First-principles data

Q: What does r2SCAN+rVV10 give for Li4H3Cl (space group Pm-3m) (remark: doubtful: it includes the strain energy of another functional's geometry)?
A: The ΔE_mix vs. Fm-3m LiCl and Fm-3m LiH is 129.7 meV per atom.